When CsAgB₂Cl₈ (P3̄, #147) is calculated with r2SCAN+rVV10 shifted to the HSE06 gap, the n_o(589 nm) is 1.78 and the n (E ∥ c, λ = 589 nm) is 1.77. When Cu₁₅Zn (P4/mmm, #123) is calculated with r2SCAN meta-GGA, the plasma energy is 8.37 eV, the rms Fermi velocity ⟨v_F²⟩^(1/2) is 10.4 ×10⁵ m/s, the figure of merit ρ_0λ is 7.56 ×10⁻¹⁶ Ω m², the minimum plasma frequency is 8.32 eV, the largest principal value of ω_p is 8.48 eV and the product of resistivity and electron mean free path along the most favourable axis is 7.55 ×10⁻¹⁶ Ω m². When Y₄Ga₅Si₂ (P2/m, #10) is calculated with r2SCAN meta-GGA, the shear modulus is 43.4 GPa, the E is 110 GPa, the Poisson coefficient is 0.27, the density is 5.46 g/cm3, the inverse volume compressibility is 79.9 GPa and the elastic anisotropy index Aᵁ is 1.2. When CeAuAl (Pnma, #62) is calculated with r2SCAN meta-GGA, the fractional change in magnetic moment per fractional change in volume is 0.86 and the inverse volume compressibility is 76.5 GPa. When BaIn₂Se₄ (Cccm, #66) is calculated with r2SCAN+rVV10, the E_f is -1.25 eV atom⁻¹. We ran r2SCAN+rVV10 on Y₂AgSb₄ (P4̄m2, #115) and found that its Y 4d projected DOS at the Fermi level (states/eV per Y atom) is 0.30, its Ag 4d projected DOS at the Fermi level (states/eV per Ag atom) is 0.090, its Sb 5s projected DOS at the Fermi level (states/eV per Sb atom) is 0.031 and its Sb 5p projected DOS at the Fermi level (states/eV per Sb atom) is 0.46. When C₁₅H₁₁Br₂MnN₃ (C2/c, #15) is calculated with r2SCAN+rVV10, the electric field gradient (EFG) V_zz at manganese nuclei is 3.78 ×10²¹ V/m², the manganese electric field gradient (EFG) asymmetry parameter is 0.55, the magnitude of C_Q(Mn) is 30.1 MHz, the highest Mn NQR frequency is 8.59 MHz, the electric field gradient (EFG) V_zz at bromine nuclei is 13.9 ×10²¹ V/m² and the bromine electric field gradient (EFG) asymmetry parameter is 0.20. When ordered AmSe₁.₇₅S₀.₂₅ (P1, #1) is calculated with r2SCAN meta-GGA, the mean Bader charge on americium atoms is 1.61 e, the mean Bader charge on selenium atoms is -0.75 e and the mean Bader charge on sulfur atoms is -1.22 e.